## excess B atom in non-crystalline Hf41Si11N48, seeded in the largest open-volume sites and relaxed, site-averaged
RPBE on r2SCAN geometries results
remark: the same calculation in r2SCAN missed its lab check; a learned potential made the glass; single hops understate the barrier to diffusion
minimum single-hop barrier: 0.82 eV
E_sol at the saddle point of the easiest hop, referenced to bulk B: 1.40 eV

## an extra Hf atom in amorphous Hf41Si11N48, relaxed from the largest voids, mean over sites
RPBE on r2SCAN geometries results
remark: the same calculation in r2SCAN missed its lab check; a learned potential made the glass; some hops don't start from their lowest state; single hops understate the barrier to diffusion
minimum single-hop barrier: 1.10 eV
E_sol at the saddle point of the easiest hop, referenced to bulk Hf: 1.47 eV

## excess Ta atom in non-crystalline Hf41Si11N48, seeded in the largest open-volume sites and relaxed, site-averaged
RPBE on r2SCAN geometries results
remark: the same calculation in r2SCAN missed its lab check; a learned potential made the glass; other atoms move most in some hops; single hops understate the barrier to diffusion
minimum single-hop barrier: 1.32 eV
E_sol at the saddle point of the easiest hop, referenced to bulk Ta: 2.29 eV

## excess Zr atom in non-crystalline Ta40W35Si25, seeded in the largest open-volume sites and relaxed, site-averaged
RPBE on r2SCAN geometries results
remark: the same calculation in r2SCAN missed its lab check; a learned potential made the glass; some hops don't start from their lowest state; other atoms move most in some hops; the glass settled further at some sites; single hops understate the barrier to diffusion
minimum single-hop barrier: 1.89 eV
E_sol at the saddle point of the easiest hop, referenced to bulk Zr: 3.15 eV

## excess Li atom in non-crystalline Ta40W35Si25, seeded in the largest open-volume sites and relaxed, site-averaged
PBEsol on r2SCAN geometries results
remark: the same calculation in r2SCAN missed its lab check; a learned potential made the glass; other atoms move most in some hops; the glass settled further at some sites; single hops understate the barrier to diffusion
minimum single-hop barrier: 1.12 eV
E_sol at the saddle point of the easiest hop, referenced to bulk Li: 1.91 eV